DFT results

| Formula | Space group | Case | Functional | Remark | Result |
|---|---|---|---|---|---|
| Mg1 S1 Sn1 Te1 | R3m | neutral S-on-Te antisite, 28-atom simulation cell, with respect to the elemental phases | SevenNet-l3i5 (machine-learned potential) | doubtful: it includes the strain energy of another functional's geometry | formation energy -0.5 eV |
| (001) Fe3 Ni2 surface | Immm | 6.7 Å thick film | MEAM (force field) | - | surface energy 2.2 J/m2 |
| Be12Ti | C2/m | neutral Be vacancy (10-fold site), 26-atom cell | DFT-PBEsol | - | density of states within about 0.4 eV of the Fermi level 0.217 states/eV per atom |
| As1 P2 Sb3 Sr3 Zn6 | P31m | - | DFT-PBEsol | - | density 5.457 g/cm³; mean distance to the nearest neighbour 2.649 Å; lattice constant a 7.427 Å; lattice constant c 7.372 Å; mean distance from As to its 4 nearest neighbours 2.610 Å; mean distance from P to its 4 nearest neighbours 2.514 Å |
| Mo1 S5 Se1 W2 | Cm | two-dimensional crystal, 1 layer thick | MACE-MPA-0+D3(BJ) (machine-learned potential) | - | cleavage energy 0.5 J/m2 |
| (010) ZrGa2-type TiAl2 surface | - | 12.0 Å thick film | DFT (LDA) | - | work function 4.5 eV |
| Li2AlInSe4 | I-4 | - | DFT-PBE | - | bulk modulus 34 GPa |
| MnGa | - | (101) film, about 9 Å thick ({111} on the underlying cubic axes), with Al for the outermost Ga | DFT-PBE | - | density of states within about 0.2 eV of the Fermi level 0.743 states/eV per atom; spin polarisation near the Fermi level -34.05 %; largest spin moment on one atom 2.918 μB |
| Cd2 Mg1 Se3 | P3m1 | Se-site Cl (site 2 of 6), substitution level 1/18 | DFT-PBE | doubtful | net spin moment of the cell 0.394 μB; largest spin moment on one atom 0.017 μB |
| Ga2SeS | R3m | sheet, 2 layers | HSE06@PBE | doubtful | ionization potential 6.4 eV |
| (010) Ge1 N2 Sn1 surface | Ima2 | 3.9 Å thick film | DFT (LDA) | - | ionization potential 5.2 eV |
| Pt2 Rh1 | P-3m1 | - | DFT-PBE | - | lattice constant a 2.778 Å; lattice constant c 6.785 Å; density 18.06 g/cm³; mean distance to the nearest neighbour 2.743 Å; shortest distance between two atoms 2.743 Å |
| Al1 Ga1 Se3 | Cc | - | DFT-PBE | - | shortest distance between two atoms 2.342 Å |
| (100) Al1 B2 N3 surface | Imm2 | 6.8 Å thick film | DFT (LDA) | - | electron affinity 3.7 eV |
| TiNb5CrWC4 | Pm | - | DFT-r2SCAN | - | calculated band gap 0.0 eV |
| VSi2 (vanadium disilicide) | - | (0001) slab, roughly 11 Å in thickness, outermost V sites occupied by Ti | DFT-PBEsol | doubtful | density of states within about 0.2 eV of the Fermi level 0.749 states/eV per atom |
| AgCrS2 (silver chromium disulfide) | R3m | - | SevenNet-0 (machine-learned potential) | - | formation energy -0.5 eV/atom |
| SnPtS4 | C2/m | - | HSE06@PBE | - | calculated band gap 1.6 eV |
| (10-10) 4H-silicon carbide surface | - | H-terminated 10.7 Å slab | PBE0@PBE | - | electron affinity 1.7 eV |
| Mo1 N2 Ta1 | P-6m2 | neutral Mo-on-Ta antisite, cell size N_atoms = 36 | DFT-PBE | - | density of states within about 0.4 eV of the Fermi level 0.440 states/eV per atom |
| tungstenite (tungsten disulphide) | P63/mmc | neutral W-on-S antisite, cell size N_atoms = 24 | rev-vdW-DF2 | - | mean outward shift of the defect site's first shell of neighbours -0.075 Å; largest shift of a host atom 0.090 Å |
| Mo1 S4 W1 | - | two-dimensional crystal | DFT-PBEsol | - | ionization potential 5.9 eV |
| Fe1 Mn1 P2 Te6 | R3 | two-dimensional crystal, 2 layers thick | r2SCAN+rVV10 | doubtful | magnetic moment 0.3 μB/atom |
| NiCu | P-6m2 | (11-20) surface, 7.4 Å film | DFT (LDA) | - | work function 4.9 eV |
| SrS (strontium sulphide) | - | (001) slab, roughly 12 Å in thickness, outermost Sr sites occupied by Mg | DFT-PBE | - | electron affinity 4.3 eV |
| rutile VO2 | P42/mnm | (100) surface, 11.5 Å film | DFT-PBE | - | density of states within about 0.2 eV of the Fermi level 0.462 states/eV per atom; spin polarisation near the Fermi level 96.57 %; largest spin moment on one atom 0.949 μB |
| Au2 Cu1 In1 | P4/mmm | with +1% equibiaxial strain applied parallel to (001) | PW91 | - | density of states within about 0.4 eV of the Fermi level 0.292 states/eV per atom |
| PbSnSTe | R3m | neutral Sn vacancy, 28-atom cell, from the pure elements | PET-OMat-S (machine-learned potential) | - | formation energy 0.9 eV |
| Sc2Te3 (scandium(III) telluride) | R-3m | - | PBE+D3(BJ) | - | calculated gap between filled and empty levels 0.165 eV |
| (100) Cd1 K1 Sb1 surface | P4/nmm | 9.6 Å thick film | DFT-r2SCAN | - | surface energy 0.4 J/m2 |
| Ge1 N8 Si3 Zr2 | R-3m | - | DFT-PBEsol | - | volume 10 Å³/atom |
| GeSi3C4 | Cm | (010) surface, 4.3 Å film | DFT-PBE | - | electron affinity 4.7 eV |